Calculated properties

At the r2SCAN+U level, Y2NiFeO6 (space group P21/c, No. 14) shows a V/N of 11.0 Å^3/atom. At the r2SCAN level, BaTiTeO6 (space group P-31c, No. 163) shows a V/N of 15.1 Å^3/atom. At the r2SCAN level, Ti2Pd3Au2 (space group C2/m, No. 12) shows a V/N of 15.8 Å^3/atom. According to r2SCAN, ScHfAg6 (space group Pmm2, No. 25) has a V/N of 18.0 Å^3/atom. According to r2SCAN, MgRu6Si5 (space group Immm) has a V/N of 12.6 Å^3/atom. At the r2SCAN+rVV10 level, RbLiCe2S4 (space group Cmcm) shows a V/N of 26.2 Å^3/atom. At the r2SCAN+rVV10 level, K3Sc2InTe6 (space group C2/m, No. 12) shows a V/N of 32.6 Å^3/atom. At the r2SCAN+rVV10 level, C15H13Br2ClN2O3 (space group P-1, No. 2) shows a V/N of 11.0 Å^3/atom. At the r2SCAN+U+rVV10 level, CsCdCo2Br8 (space group R-3, No. 148) shows a V/N of 30.4 Å^3/atom. According to r2SCAN, Ca2Ru2B2C (space group C2/m, No. 12) has a V/N of 15.7 Å^3/atom. According to r2SCAN, SrMg5Al2 (space group Immm, No. 71) has a V/N of 25.2 Å^3/atom. According to r2SCAN+rVV10, Au2InTe4 (space group I41/amd, No. 141) has a V/N of 31.0 Å^3/atom.